First-principles data

orthorhombic Sr3WN4 in Pbca / r²SCAN / mean Bader basin volume (Sr) 18.7 Å³ / mean Bader basin volume (W) 12.5 Å³ / mean Bader basin volume (N) 20.0 Å³
monoclinic Tl2RhS3 in P21/m / r²SCAN / volume 22 Å³ per atom
rhombohedral Pt3Te2 in R32 / r²SCAN / elastic constant (C11) 179 GPa / elastic constant (C12) 106 GPa / elastic constant (C13) 77.2 GPa / elastic constant (C33) 183 GPa / elastic constant (C44) 31.5 GPa / elastic constant (C14) 0.9 GPa
Tl2NpTa3O12 in R-3m / r²SCAN / field gradient Vzz (Tl) 2.78 ×10²¹ V/m² / field gradient's asymmetry (Tl) 0.00 / field gradient Vzz (Np) -4.40 ×10²¹ V/m² / field gradient's asymmetry (Np) 0.00 / field gradient Vzz (Ta) 25.1 ×10²¹ V/m² / field gradient's asymmetry (Ta) 0.11
triclinic Ag2AlTeSe4 in P1 / r²SCAN+rVV10 / unscreened plasma energy of free electrons 1.77 eV / least unscreened plasma energy over polarisations 1.09 eV / lowest plasmon 16.15 eV / interband onset 0.34 eV / sunlight absorbed by an opaque piece 67 % / daylight through a 10 nm film 39 %
tetragonal ScZr2ZnO in P4/mmm / r²SCAN / field gradient Vzz (Sc) -2.89 ×10²¹ V/m² / field gradient's asymmetry (Sc) 0.00 / quadrupole coupling size (Sc) 15.4 MHz / highest NQR line (Sc) 3.29 MHz / field gradient Vzz (Zr) 4.79 ×10²¹ V/m² / field gradient's asymmetry (Zr) 0.40
monoclinic Ba5Bi5O13 in C2 / r²SCAN / volume 18 Å³ per atom
hexagonal Ce3NiPt2In3 in P-62m / r²SCAN / formation energy -0.9 eV per atom